Computed values

Q: What does MACE-MPA-0 (machine-learned potential) give for O on the N site in wurtzite boron nitride (1 in 18)?
A: The substitution energy is -0.6 eV.

Task: estimate the GGA-PBE result for Ir on the Pt site in pyrite-type platinum diarsenide (1 in 8).
Answer: substitution energy 0.3 eV

Task: estimate the PET-MAD-S 1.6 (machine-learned potential) result for S on the Sb site in magnesium silver antimonide (#216) (1 in 8).
Answer: substitution energy 0.1 eV

Task: estimate the GGA-PBE result for As on the S site (6-fold site) in a sheet of GeBi2S2Te2 (1 in 8) (remark: doubtful: it includes the strain energy of another functional's geometry).
Answer: substitution energy 1.1 eV